Calculated properties

| Compound | Symmetry | Case | Theory | Result |
|---|---|---|---|---|
| KAg4NBr2 | R-3m | - | HSE06 hybrid DFT | density of states within about 0.4 eV of the Fermi level 0.088 states/eV per atom |
| Y6Zn4AlGa | C2/m | - | BEEF-vdW | density of states within about 0.4 eV of the Fermi level 0.801 states/eV per atom |
| InGa2AsNSb | P1 | - | TPSS | density of states within about 0.4 eV of the Fermi level 0.070 states/eV per atom |
| SnCd5S2Te4 | Cm | - | r2SCAN meta-GGA | density of states within about 0.4 eV of the Fermi level 0.122 states/eV per atom |
| Ti4Zr4BiSb3 | Amm2 | - | DFT (PBEsol) | density of states within about 0.4 eV of the Fermi level 0.933 states/eV per atom; highest zone-centre vibration of the computed cell 264.6 cm⁻¹ |
| orthorhombic ScTiIn | No. 63 | - | r2SCAN meta-GGA | density of states within about 0.4 eV of the Fermi level 0.511 states/eV per atom; spin polarisation near the Fermi level 49.75 %; highest zone-centre vibration of the computed cell 242.5 cm⁻¹; largest spin moment on one atom 1.578 μB |
| orthorhombic NbReMo<sub>2</sub>Se<sub>8</sub> | No. 25 | - | rVV10 | density of states within about 0.4 eV of the Fermi level 0.471 states/eV per atom; shear modulus (Hill average) 29.15 GPa; Young's modulus (Hill average) 72.99 GPa; Poisson's ratio (Hill average) 0.252 |
| triclinic VNi<sub>5</sub> | No. 2 | - | HISS | density of states within about 0.4 eV of the Fermi level 0.521 states/eV per atom |
| PtMgIn | F-43m | - | DFT-LDA | density of states within about 0.4 eV of the Fermi level 0.422 states/eV per atom; highest zone-centre vibration of the computed cell 247.7 cm⁻¹ |
| α-Zr | P63/mmc | - | optPBE-vdW | density of states within about 0.4 eV of the Fermi level 1.219 states/eV per atom |
| monoclinic GaBNSb | No. 8 | - | HISS | density of states within about 0.4 eV of the Fermi level 0.060 states/eV per atom |
| rhombohedral In<sub>5</sub>Ga<sub>2</sub>N<sub>5</sub>As<sub>2</sub> | No. 160 | at a pressure of 3 GPa | DFT (PBEsol) | density of states within about 0.4 eV of the Fermi level 0.131 states/eV per atom |